Computed values

crystal & space group & system & method & remark & result \\
\hline
AlAs (F-43m) with Te on 1.56% of the As sites (3.4×10²⁰ cm⁻³) & - & periodic array of neutral dopants, at the undoped r2SCAN lattice, no spin-orbit coupling & HSE06 on r²SCAN geometries & not checked against measurements & Fermi level position with respect to the conduction band edge (E$_F$ − E$_c$) 0.221 eV \\
amorphous Ga-Zn-O with Ga:Zn = 2:1 & - & O atom (bonded to 2 Ga and 1 Zn; to 2 Ga and 2 Zn without the defect; 2.99 Å from the defect) at an O vacancy (charge 0; the missing O was bonded to 2 Ga and 1 Zn; nearest metals Ga at 1.4 Å, Ga at 1.6 Å, Zn at 2.4 Å, Ga at 3.1 Å and Ga at 3.3 Å) & LAK on r²SCAN geometries & such values missed their lab check; a learned potential made the glass & nuclear quadrupole coupling constant C_Q of ¹⁷O 4.70 MHz \\
amorphous In-Ga-O with In:Ga = 1:1 & - & Ga atom (bonded to 4 O; to 5 O without the defect; 2.38 Å from the defect) at an O vacancy holding two H (charge 0; as two H on metals; the missing O was bonded to 3 In and 1 Ga; nearest metals In at 1.9 Å, In at 2.1 Å, Ga at 2.4 Å, In at 2.5 Å and In at 3.9 Å) & DFT (r2SCAN) & not checked against measurements; a learned potential made the glass; with the core hole its sign may differ & Ga 1s binding energy shift in the initial-state approximation, relative to the Ga mean in the pristine film 0.25 eV; Ga 1s BE shift (initial state only, same atom, defective minus pristine) 0.20 eV \\
aminated monoclinic HfO2(001), with 3.8 bridging NH2 and 3.8 bridging OH per nm² & - & band of the O-H stretch of hydrogen-bonded OH bonded to two Hf and Mo (one mode per cell) at the reacting site after the step N-H* + MoO2Cl2 → N-MoO2Cl* + HCl, 1.1 nm² cell & rev-vdW-DF2 & not checked against measurements; the product may have lower forms & IR band intensity per simulation cell (electric field along the surface normal) 3.1 km/mol \\
isolated Ga adatom on graphene & - & - & r²SCAN+rVV10 & - & d(ad–C), shortest, most stable site 2.59 angstrom; z$_{ad}$ − z$_{top}$(clean) at the lowest-energy site 2.15 angstrom; Bader charge in the most favourable adsorption site 0.63 e; Hirshfeld spin moment (absolute value) of the adsorbed atom at its global-minimum adsorption site 0.00 μB \\
NbSi2 & P6222 & Na migration by the vacancy mechanism, on Si's site, paired with a vacancy of Si & PBEsol on r²SCAN geometries & the same calculation in r2SCAN missed its lab check & activation energy of diffusion at a fixed vacancy concentration 0.77 eV \\
Al7BN8 & Cm & Au on B's site, an ordered alloy, in the growth that favours it most, with chemical potentials relative to the elements of 0 eV for Au and -1.72 eV for B & r²SCAN with HSE06 band edges & a lower state may be missing; the host itself is unstable; the chemical potentials are unsure; not converged with the cell's size; not checked against measurements & energy of formation for net charge +1 with the electron chemical potential at the VBM 2.41 eV; energy of formation for net charge 0 with the electron chemical potential at the VBM 3.44 eV \\
zincite (ZnO) & - & Ag$_\text{Zn}$–V$_\text{Zn}$, charge +1, spin 1, about C1 symmetry, nucleus: Zn with 4 O at 1.94 to 2.02 Å, 3.97 Å from the atom with the most spin & PBEsol on HSE06 geometries & the ground state is unsure & ⁶⁷Zn quadrupolar coupling constant C$_Q$ 12.6 MHz; site spin magnetisation (Voronoi-cell integration) 0.017 electrons \\
α-cristobalite SiO$_2$(101) surface with 4.9 single silanol groups per nm² & - & gain peak (mostly the O-H stretch of hydrogen-bonded OH bonded to Si) in the infrared difference spectrum (after less before, reacting groups only, field normal to the surface, 20 cm-1 line width) of the step O-HfI3* + H2O → O-HfI2(OH)* + HI (earlier: HfI4 binds at O-H and loses I as HI), 1.6 nm² per periodic cell & r²SCAN+rVV10 & such values missed their lab check in r2SCAN+rVV10; the product may have lower forms & harmonic frequency 3477 cm-1 \\
β polymorph of Si$_3$N$_4$ with 6.0 OH and 6.0 NH per nm² on its (0001) facet & - & one impact of a neutral 50 eV Ar atom, incident along the normal, on a line that passes 1.51 Å from H 1.1 Å above the top and 0.44 Å from H 0.5 Å above the top, slab at 0 K, at the moment of the greatest force on the projectile & DFT (r2SCAN) & not checked against measurements; one trajectory, not a mean & relative potential energy (reference: substrate at rest, projectile far from the surface) 15.52 eV \\
amorphous In-Zn-O with In:Zn = 1:1 & - & Zn atom (neighbours O at 2.06, 2.07, 2.09 and 2.29 Å; H at 1.74 Å; nearest metal Zn at 2.78 Å; 1.74 Å from the defect) at an O vacancy with one H 2.3 Å away (charge -1; as H on metal; the missing O was bonded to 1 In and 3 Zn; the metals nearest to the vacant site are In at 1.9 Å, Zn at 2.0 Å, Zn at 2.2 Å, Zn at 2.2 Å and In at 3.0 Å) & HSE06 on r²SCAN geometries & such values missed their lab check; a learned potential made the glass; it may ionize in a larger cell; metals trap two of the electrons, and in HSE06 such forms are almost never as stable as charge +1 & C_Q (e²qQ/h) of ⁶⁷Zn -8.6 MHz; quadrupolar asymmetry parameter η$_Q$ 0.37 \\
Ni(CH3N(CH3)CH2C(CH3)O)(dmap) adsorbed on Al-terminated Ni2Al3(10-11) & - & dmap: 1-dimethylamino-2-propoxide & optB88-vdW//rev-vdW-DF2 & the same calculation in rev-vdW-DF2 missed its lab check; a bond is so stretched that an adsorbate may be little more than its pieces & E$_{form}$ (ref. Ni(s), CH$_4$(g), H$_2$O(g), NH$_3$(g), H$_2$(g)) 4.59 eV \\